Computed values

Compound	Symmetry	Case	Functional	Vibrational energy ħω of I in the fixed host (lowest of three modes) [meV]	Vibrational energy ħω of I in the fixed host (middle of three modes) [meV]	Vibrational energy ħω of I in the fixed host (highest of three modes) [meV]
NiAl	Pm-3m	I trapped at a vacancy of Al, I next to 8 Ni and 6 Al	r2SCAN	17	17	17